Simulation summary

1. amorphous InGaZnO4 with one added Pb atom, charge +2, Fermi level at mid-gap, mean over cells' lowest sites: DFT-r2SCAN (remark: not checked against measurements; a learned potential made the glass) formation energy in the Pb-rich limit (bulk Pb reference) -1.88 eV, solution energy relative to an isolated Pb atom -4.69 eV
2. stepwise complex formation [ZnCl3(H2O)]⁻ + Cl⁻ ⇌ [ZnCl4]²⁻ + H2O in water: ωB97M-V/C-PCM//B3LYP-D4 with no outer waters (remark: the same calculation in ωB97M-V/SMD missed its lab check) log10 of the stability constant at 25 °C 3.9
3. SiC [P63mc, hexagonal], embedded four-layer slab with cubic stacking on (0001), both faces together: DFT-r2SCAN dilatation normal to the fault plane -0.031 Å, electron potential-energy step across the fault, towards the cation face -0.509 eV
4. gaseous N,N'-di-tert-butylacetamidine (HtBu-amd), C atom (bonded to 3 H and C; C-C 1.53 Å; the 2nd highest in binding energy of 3 such; one of 3 alike), isolated molecule: r2SCAN on r2SCAN+rVV10 geometries Bader effective charge of carbon in the ground state -0.02 e, C Bader charge (core-hole state, incl. hole charge) -1.11 e, range of initial-state C 1s core-level shifts among like atoms (max − min) 0.25 eV
5. gaseous FeS2, name: iron disulfide: r2SCAN-D4//ωB97X-D3(BJ) (remark: not checked against measurements; a ground state's spin is unsure) IP_vert 9.20 eV, AIE (cation rearranges) 7.34 eV, vertical first electron affinity 3.30 eV, adiabatic electron affinity (EA_a) 3.70 eV
6. AlN in the zinc blende structure with zinc occupying 2.08% of the cation sites and oxygen 2.08% of the anion sites, stress-free, one quasi-random Al47ZnN47O cell: HSE06 on r2SCAN+rVV10 geometries (remark: this method missed its lab check) computed bandgap (counting any defect levels) 4.22 eV
7. amorphous mixed oxide of indium, gallium and zinc in the atomic proportions 1:3:2, In atom (neighbours O at 2.06, 2.14, 2.24, 2.27, 2.34 and 2.46 Å; nearest metal Ga at 2.97 Å; 6.35 Å from the defect) at an O vacancy holding one H (charge 0; as H on metal; the missing O was bonded to 2 Ga and 1 Zn; nearest metals Ga at 1.7 Å, Zn at 2.0 Å, Ga at 2.8 Å, Ga at 3.3 Å and Ga at 3.3 Å): HSE06 on r2SCAN geometries (remark: a learned potential made the glass; it may ionize in a larger cell; this form is never the stable one in HSE06) s-channel spin population in the atom's projector augmented-wave sphere 0.002 electrons, p spin population ρp inside the atom's PAW sphere 0.000 electrons, net spin of d character in the atom's projector augmented-wave sphere 0.000 electrons
8. clean (100)-oriented TiN surface, (tert-butyl)(dimethylamino)dimethylsilane adsorbed, 1.16 nm² cell, gas at 10 Pa: transition-state theory on rev-vdW-DF2//r2SCAN+rVV10 (remark: not checked against measurements) log10(θ) at adsorption-desorption equilibrium for the intact molecule, 250 °C, reactions ignored -8.0
9. CH3I on the (111) surface of rhodium: detailed balance with unit sticking on optB88-vdW//rev-vdW-DF2 (remark: the same calculation in rev-vdW-DF2 missed its lab check on binding energies) log10 k_des(200 °C) in s⁻¹ 3.3, log10 k_des(300 °C) in s⁻¹ 5.3, log10 k_des(400 °C) in s⁻¹ 6.6
10. gas-phase DEA reaction CBrI3 + e⁻ → CBrI2⁻ + I: r2SCAN-D4//ωB97X-D3(BJ) (remark: not checked against measurements) 0 K thermochemical limit for the reaction -1.00 eV
11. amorphous mixed oxide of indium, gallium and zinc in the atomic proportions 4:2:3, In atom (bonded to 6 O; 3.50 Å from the defect) at interstitial H (charge -1; as a hydroxyl; nearest metals Ga at 2.3 Å, Zn at 2.5 Å, Zn at 2.5 Å, Zn at 2.5 Å and Ga at 2.6 Å): DFT-r2SCAN (remark: such values missed their lab check, which had only other elements; a learned potential made the glass; it may ionize in a larger cell; metals trap two of the electrons, and in HSE06 such forms are almost never as stable as charge +1) ¹¹⁵In C_Q -220 MHz, EFG tensor asymmetry 0.40
12. NH3 on Si(111) terminated by one H atom per surface Si atom, coverage 0.87 per nm², intact: ωB97M-V//r2SCAN+rVV10 (remark: not checked against measurements) binding energy to the surface (negative if bound) -0.17 eV